With DD-r2SCANH, we obtain for S5Se3Sn3Zr (No. 156) a theoretical maximum gap around the Fermi energy of 1.792 eV and a theoretical energy separation between the highest filled and lowest empty states of 1.792 eV.
Calculations on CdGe2O5 (No. 2) with r²SCAN yield a theoretical maximum gap around the Fermi energy of 2.450 eV and a theoretical energy separation between the highest filled and lowest empty states of 2.450 eV.
With DD-r2SCANH, we obtain for a neutral oxygen monovacancy (site 2 of 3) in barium titanium oxide (No. 12) (30 atoms per supercell) a theoretical maximum gap around the Fermi energy of 3.195 eV and a theoretical energy separation between the highest filled and lowest empty states of 2.960 eV. Experiment gives BaTiO3 (P4mm) a band gap of 3.2 eV (undoped).
Calculations on a barium atom occupying a strontium lattice site (site 3 of 3) in delta-strontium metasilicate (1 in every 6 substituted) with PBEsol+D3(BJ) yield a theoretical maximum gap around the Fermi energy of 4.472 eV and a theoretical energy separation between the highest filled and lowest empty states of 4.472 eV.
Calculations on In3N7Sc4 (No. 146) with HSE06 yield a theoretical maximum gap around the Fermi energy of 3.015 eV and a theoretical energy separation between the highest filled and lowest empty states of 3.015 eV.
Calculations on a tungsten atom occupying a tantalum lattice site in Bi2NaO6Ta (No. 146) (1 in every 4 substituted) with HSE06 yield a theoretical maximum gap around the Fermi energy of 2.834 eV, a theoretical energy separation between the highest filled and lowest empty states of 1.136 eV, a M_tot per cell of 1 Bohr magnetons and a largest atomic spin magnetic moment of 0.728 Bohr magnetons.
With B3LYP, we obtain for a neutral native antimony interstitial in B4P3Sb (No. 38) (64 atoms per supercell) (remark: doubtful: a label or description may not fit the structure that was computed) a theoretical maximum gap around the Fermi energy of 0.978 eV.
With DD-r2SCANH, we obtain for a neutral oxygen monovacancy in Mg3O4Zn (No. 215) (32 atoms per supercell) a theoretical maximum gap around the Fermi energy of 4.412 eV and a theoretical energy separation between the highest filled and lowest empty states of 4.412 eV.